First-principles data

CaFeCoAs2 (I-4m2), (100) surface, 7.8 Å film
functional: PW91
remark: doubtful
work function: 4.21 eV

Cd1 Mo1 O6 Te1 (P-42₁m)
functional: HSE06@PBE
theoretical smallest valence-to-conduction band gap at the same k-point: 4.650 eV
observed: band gap = 3.59 eV (tetragonal)

In1 N3 Sc1 Y1 (Imm2)
functional: PBE
polycrystalline shear wave velocity: 3.962 km/s
θD from the mean sound velocity: 555.4 K

TaW2N3 (P-6m2), O substituting for N (site 3 of 4), 5.56% O
functional: PBEsol
density of states within about 0.4 eV of the Fermi energy: 0.374 states/eV per atom

F10 Mg1 V2 Zn1 (C2)
functional: HSE06
remark: doubtful: it includes the strain energy of another functional's geometry
E_mix (ref. MgVF₅ and ZnVF₅, both C2/c): -0.207 meV atom⁻¹

(11-20)-oriented As1 Pt1 Sr1 surface (P6₃/mmc), slab thickness = 4.3 Å
functional: LDA
density of states within about 0.4 eV of the Fermi energy: 0.603 states/eV per atom

As1 In3 Sb2 (Cmc2₁)
functional: PBE
remark: doubtful: it includes the strain energy of another functional's geometry
E_mix (ref. InSb and InAs, both P63mc): 6.493 meV atom⁻¹

(100)-oriented orthorhombic MgSiO₃ perovskite surface, slab thickness = 9.9 Å
functional: PBEsol
E_vac − E_VBM: 6.37 eV